Computed values

1. alpha-alumina, interstitial Fe atom (Fe(i)), M_tot = 3 μ_B at q = +1, M_tot = 2 μ_B at q = 0: DFT-r2SCAN (remark: such values missed their lab check) E_rel (q = +1, from the q = 0 geometry) 1.22 eV, S_HR in charge state +1, from the geometry of charge state 0 15, effective harmonic phonon energy of the q = +1 potential energy curve in the +1/0 configuration coordinate diagram 75 meV, E_rel (q = 0, from the q = +1 geometry) 1.18 eV, S_HR in charge state 0, from the geometry of charge state +1 14, effective harmonic phonon energy of the q = 0 potential energy curve in the +1/0 configuration coordinate diagram 74 meV
2. Co(tmeda)Cl adsorbed on Co(0001), tmeda: tetramethylethylenediamine: r²SCAN+rVV10//rev-vdW-DF2 (remark: the same calculation in rev-vdW-DF2 missed its lab check; a pose with a barely broken bond is lower; some starts fell apart, so it may be short-lived) formation energy referenced to solid Co and gas-phase CH4, NH3, HCl and H2 3.59 eV
3. alpha-PdCl2(110), reaction Pd(CF3COO)* + Cl* + CF3COOH(g) → Pd(CF3COO)2* + HCl(g) at a top Pd atom (originally bonded to 4 Cl), 1.55 nm² surface cell: rev-vdW-DF2//r²SCAN+rVV10 (remark: not checked against measurements) ΔE_rxn for the ligand-uptake step 0.58 eV
4. Si-substituted Hf0.25Zr0.75O2 (monoclinic, P21/c) with a Si cation fraction of 3.12%, fully relaxed, single Zr24Hf7SiO64 SQS: DFT (LDA) (remark: not checked against measurements) calculated band-gap energy (counting any defect levels) 3.61 eV
5. amorphous mixed oxide of indium, gallium and zinc in the atomic proportions 2:3:1, O atom (bonded to 3 In; 2.60 Å from the defect) at interstitial H (charge -1; as a hydroxyl; nearest metals Ga at 2.3 Å, Zn at 2.5 Å, Zn at 2.8 Å, Ga at 2.9 Å and In at 2.9 Å): LAK on r²SCAN geometries (remark: such values missed their lab check; a learned potential made the glass; it may ionize in a larger cell; metals trap two of the electrons, and in HSE06 such forms are almost never as stable as charge +1) C_Q (e²qQ/h) of ¹⁷O 3.40 MHz
6. N on O's site near the interface of amorphous SiO2 on amorphous InGaZnO4, 3.0 Å into the amorphous InGaZnO4 from interface 1, at a site bonded to 1 Ga + 1 In + 2 Zn: TASK (remark: one site in one model; a metastable level in HSE06; the glass itself may hold the carrier; includes a wider rearrangement of the stack; not converged with the cell's size; an unsure charge correction; its depth differs with its charge; the same calculation in HSE06 missed its lab check) defect level (+4/+3) above E_V of a-InGaZnO4 1.90 eV
7. IrF6/purge/Al(N(CH3)2)3/purge/H2/purge sequence for thermal ALD of IrAl on Al/Ir-terminated IrAl(110), doses: 10 Pa for 2 s then 100 Pa for 10 s then 100 Pa for 10 s, with 5 s purges: a mean-field microkinetic model on rev-vdW-DF2 (worse than guessing on published processes) (remark: this model missed its lab check; saturation is unsure, as dense layers rebuild the surface; no growth of IrAl, with solid AlF3 favoured; that may be false, as this functional puts deposition too far uphill) net areal density of Al atoms added per cycle at 200 °C 0.00 atoms/nm²
8. cubic Sc2O3 [Ia-3], F on O's site next to a vacancy of O, charge -3, atom: O with 4 Sc at 2.04 to 2.41 Å, 5.5 Å from the defect: HSE06 ΔSCF on r²SCAN geometries (remark: such values missed their lab check) O 1s core-level shift relative to the perfect crystal -1.01 eV
9. non-crystalline SnO2, reaction Sn-O + CH3OH → Sn-OCH3 + H-O of one molecule with one Sn-O bond, attack at the Sn of one SnO6 unit, 2.28 Å bond taken as typical, leaving O shared by 3 Sn at 100° and 136° to this bond: r²SCAN+rVV10 (remark: a learned potential made the glass; other bonds change too; the molecule falls apart with no barrier) ZPE-corrected minus uncorrected reaction energy (both measured from the free gas and the empty glass) 0.21 eV
10. Bi_4 cluster on the clean GaAs(110) surface, lowest-energy geometry found, no chemical reaction with the support: r²SCAN+rVV10 in VASP (remark: this method missed its lab check) cluster binding energy per atom with respect to atoms in vacuum (> 0 if bound) 2.56 eV
11. amorphous ternary oxide containing indium and gallium in a mole ratio of 1 to 5, O atom (neighbours Ga at 1.86 Å (which has 4 O), Ga at 1.86 Å (4 O), In at 2.13 Å (5 O)), defect-free, melt-quenched sample 3, broadened by 1 eV, energy scale aligned to the experimental peak of ZnO: LAK with a full core hole on r²SCAN geometries (remark: not checked against measurements; a learned potential made the glass) σ_peak (O K-edge absorption, 1st of 2 peaks) 1.18 Mb, O K-edge XAS intensity at the top of peak 2 of 2 (as a cross section) 0.54 Mb
12. Si2Cl6* → SiCl2SiCl3* + Cl* on Ni/Si-terminated NiSi(111) with 1.9 (Cp) per nm² already adsorbed, surface cell area 1.54 nm²: r²SCAN+rVV10//rev-vdW-DF2 (remark: the same calculation in rev-vdW-DF2 missed its lab check on clean surfaces' barriers; the clean surface's cell may differ in width) transition-state energy relative to that on the clean surface, both referenced to the gas phase -0.08 eV
13. the aqueous cleavage of the Ta-O bond of TaO(OH)2-OTaO(OH)2 (a cluster model of Ta2O5) by HF2⁻, 3 further explicit waters, etchant at 1 mol/L, an alternative to the lowest path found, a path on which the metal first binds the new group: LC-ωPBE-D3(BJ)/SMD//B3LYP-D4 (remark: this method missed its lab check; the metal has fewer neighbors than in many solids, so may react far more easily than its film; the metal may hold too few waters; ωB97M-V's barriers on metals are below measured ones; forms with a further bridge, which can be much lower, were left out) Gibbs free energy barrier at 25 °C (largest rise from the reactants or any preceding minimum) 67.5 kJ/mol
14. Si3Ge (space group P-4m2) in which In replaces 0.521% of the Si atoms (1.9×10²⁰ cm⁻³), long-range-ordered alloy, q = 0 dopant with periodic images, nearest neighbors 2 Si and 2 Ge, r2SCAN lattice of the undoped host, site point group mm2, no SOC: LAK on r²SCAN geometries (remark: the same calculation in HSE06 missed its lab check; another form is close in energy, and other methods may prefer it) calculated shift in band-gap energy when the undoped host is given as many holes, balanced by a uniform negative background charge 0.004 eV, optical effective mass m*_opt of the dopant-free host with as many holes and a uniform neutralizing background 0.329 mₑ, ħω_p (unscreened, undoped host with jellium background, equal hole density) 0.889 eV
15. aqueous cleavage of the Si-Si bond of SiH(OSiH3)2-SiH3 (a cluster model of silicon's native oxide) by water (helped by H3PO4), associative attack at 1 molar etchant, with 3 more water molecules included explicitly: LC-ωPBE-D3(BJ)/SMD//B3LYP-D4 (remark: this method missed its lab check) Gibbs free energy of the reactant complex relative to the separated reactants at 25 °C 31.4 kJ/mol, Gibbs free energy of the first transition state (Si-O bond formation and H transfer) relative to the separated reactants at 25 °C 87.7 kJ/mol, relative Gibbs energy of the intermediate adduct (25 °C, separated reactants taken as zero) 72.7 kJ/mol, ΔG(25 °C) for separated reactants → TS2 (2 H transfers accompanying Si–Si cleavage) 119.3 kJ/mol, Gibbs free energy of the product complex relative to the separated reactants at 25 °C -83.2 kJ/mol
16. unsupported 6-cation-layer (001) slab cleaved from ferroelectric o-Hf0.5Zr0.5O2 (Pca21), P ∥ c, Hf/Zr layer-ordered, 1×2 supercell, passivated by 2 OH⁻ on the +P face and 2 H⁺ on the −P face, 1 Ba_Hf + 1 V_O per 53 Å², dopants in the top cation layer of the +P face: PBEsol on r²SCAN+rVV10 geometries (remark: not checked against measurements; includes a lasting rearrangement of the host; sensitive to the arrangement of H) doping-induced shift of the vacuum level at the positive polar face relative to that at the negative polar face 0.20 eV
17. β-ZrF4(100) slab with one ZrF4 unit added, reaction Zr(OCH3)4* → Zr(OCH3)4(g) at the added Zr atom (originally bonded to 6 F), 1.54 nm² surface cell: HSE06-D3(BJ)//r²SCAN+rVV10 (remark: not checked against measurements) etch product desorption energy 3.03 eV
18. gaseous MnO2Cl, name: chlorodioxomanganese: binary-encounter-Bethe (BEB) theory on Hartree-Fock orbitals with an ωB97M-V threshold (remark: not checked against measurements; its ionization threshold is unsure; Hartree-Fock's electronic state differs from DFT's, so it's rougher; a ground state's spin is unsure) rate coefficient for ionization by electron impact (Maxwell–Boltzmann distribution, k_BT_e = 2 eV) 7.8e-17 m³/s
19. interstitial hydrogen near the interface between amorphous La2O3 and the underlying amorphous HfO2, 5.3 Å inside amorphous La2O3 from interface 2, 1×La + 1×O bonding in charge state +1, 3×La in charge state -1, Fermi level at VBM(a-La2O3), μ referenced to gas-phase H2: DFT-r2SCAN (remark: one site in one model; not checked against measurements) defect formation energy E_f for q = +1 -2.36 eV
20. 2H-MoS2 (space group P63/mmc) doped with 2.3×10²¹ cm⁻³ iodine occupying 6.25% of the sulfur sites, ordered uncharged dopants in a bulk layered crystal, r2SCAN+rVV10-optimized lattice of the undoped material, spin-orbit effects ignored: LAK on r²SCAN+rVV10 geometries (remark: the same calculation in HSE06 missed its lab check) conductivity effective mass along c (pristine host, rigid-band model, same electron density) 1.21 mₑ, m*_opt ⊥ c (undoped host, rigid bands, same n) 0.729 mₑ
21. WC [P-6m2], randomly placed F atoms on C sites, 2.9 per 100 lattice sites, or 6% of the C sites: DFT-PBEsol minimum interatomic distance r_min for F-F pairs 4.21 angstrom, smallest separation between any fluorine atom and its nearest carbon neighbour 2.63 angstrom, smallest separation between any fluorine atom and its nearest tungsten neighbour 2.12 angstrom, minimum interatomic distance r_min for C-C pairs 2.82 angstrom, smallest separation between any carbon atom and its nearest tungsten neighbour 2.13 angstrom, minimum interatomic distance r_min for W-W pairs 2.74 angstrom
22. individual W atom on the (0001) surface of Zr: transition-state theory on RPBE with PBEsol's prefactor (remark: the same calculation in r2SCAN+rVV10 missed its lab check on barriers; the program warned about an electronic state; functionals disagree on its spin; the slab's magnetism may be an artefact) jump rate per path along the easiest diffusion direction at 25 °C 5.9e+06 s⁻¹, jump rate per path along the easiest diffusion direction at 100 °C 7.5e+07 s⁻¹, jump rate per path along the easiest diffusion direction at 250 °C 1.3e+09 s⁻¹, jump rate per path along the easiest diffusion direction at 400 °C 6.6e+09 s⁻¹
23. m-zirconia, C on the O site (CO), threefold-coordinated O site, -2 charge state: PBEsol (partly with r²SCAN force constants) + T-matrix (remark: not checked against measurements; the defect's scattering is probably a little low; a charged defect's resonance can depend on the cell's size; the host's anharmonic force constants fit less well than usual) lowest resonance frequency in phonon scattering from the phase shifts, including broad resonances 9.5 THz
24. the gas-phase reaction RhCl(PF3)2 → RhCl(PF3) + PF3: a collision-limit estimate on r²SCAN-D4//PBE0-D3(BJ) (remark: not checked against measurements; spin-orbit coupling is treated only roughly; a ground state's spin is unsure) log10 of an upper bound on the high-pressure rate constant in s⁻¹ at 300 °C -1.1, log10 of an upper bound on the high-pressure rate constant in s⁻¹ at 400 °C 1.9